[SCAN] 4H-silicon carbide (remark: doubtful: it includes the strain energy of another functional's geometry): energy relative to the P3m1 structure = -0.90 meV/atom
[SCAN] InGaTe2 (I4cm) (remark: doubtful: it includes the strain energy of another functional's geometry): energy relative to the P3m1 structure = 73.34 meV/atom
[PW91] SiGe (#194) (remark: doubtful: it includes the strain energy of another functional's geometry): energy relative to the P3m1 structure = 349.9 meV/atom
[DFT (LDA)] SnSi₂ (#139) (remark: doubtful: it includes the strain energy of another functional's geometry): energy relative to the P3m1 structure = 176.9 meV/atom
[WC] wurtzite GeC (P63mc), started as wurtzite (remark: doubtful: it includes the strain energy of another functional's geometry): energy relative to the P3m1 structure = 3.89 meV/atom
[SCAN] NaNbO₂ (#166) (remark: doubtful: it includes the strain energy of another functional's geometry): energy relative to the P3m1 structure = -385.9 meV/atom
[DFT-PBEsol] NaSbTe2 (R-3m): energy relative to the P3m1 structure = -167.4 meV/atom
[DFT-PBE] Mg3ZnO4 (Pm-3m): energy relative to the P3m1 structure = -30.53 meV/atom
[WC] Zn₂SSe (#115) (remark: doubtful: it includes the strain energy of another functional's geometry): energy relative to the P3m1 structure = -4.25 meV/atom
[DFT-PBE] delafossite copper aluminum oxide (#166): energy relative to the P3m1 structure = -443.5 meV/atom
[PBE+D3(BJ)] wurtzite ZnS (P63mc) (remark: doubtful: it includes the strain energy of another functional's geometry): energy relative to the P3m1 structure = 2.86 meV/atom
[SevenNet-0 (machine-learned potential)] orthorhombic lanthanum scandate: energy relative to the P3m1 structure = -201.0 meV/atom